Relaxed structures from a DFT study of the gas-phase protolysis MoH3Cl2 + H2 → MoH4Cl + HCl

They can include metastable forms and fragments. Learned potentials proposed many of the starting structures.

The products' complex (2 Cl, 5 H and 1 Mo atoms, doublet), relaxed in ωB97X-D3(BJ):
8
pbc="F F F"
Mo 0.704 0.046 -0.185
Cl 2.699 -0.256 -1.141
Cl -1.536 0.788 1.008
H 0.373 -1.248 0.768
H 0.882 0.471 1.431
H -0.312 -1.166 -0.629
H -0.4 0.601 -1.319
H -2.41 0.764 0.067
